compound, symmetry, system, theory, result
Au2GaSn2, "Cmc21, No. 36", -, DFT (LDA), mean density of states in a window of roughly ±0.2 eV centred on EF 0.259 states/eV per atom
AuIn2SnBi, "P3m1, No. 156", -, DFT-HSE06, mean density of states in a window of roughly ±0.2 eV centred on EF 0.392 states/eV per atom
Nb5Ni, Cmmm, -1% uniaxial strain along [001], DFT-r2SCAN, mean density of states in a window of roughly ±0.2 eV centred on EF 0.954 states/eV per atom; elastic strain energy 1.055 meV per atom; σ_uniaxial (tensile > 0) -1.830 GPa
CaScSb2, "I4/mmm, No. 139", under biaxial strain of +3.6% in the (001) plane, rev-vdW-DF2, mean density of states in a window of roughly ±0.2 eV centred on EF 0.714 states/eV per atom
Zr3V, "Cmcm, No. 63", using the Nb3V cell parameters, MS1, mean density of states in a window of roughly ±0.2 eV centred on EF 1.185 states/eV per atom
Mn4PtNi5, C2/m, -, BEEF-vdW, mean density of states in a window of roughly ±0.2 eV centred on EF 0.615 states/eV per atom; spin polarisation in the vicinity of the Fermi level -3.44 %; max. atomic spin moment ms 3.463 μB
La3B2C2N2, "C2/m, No. 12", under biaxial strain of +1% in the (100) plane, WC, mean density of states in a window of roughly ±0.2 eV centred on EF 0.230 states/eV per atom
Zr4SnC2Se, "P-6m2, No. 187", under biaxial strain of -2.25% in the (0001) plane, DFT (LDA), mean density of states in a window of roughly ±0.2 eV centred on EF 0.323 states/eV per atom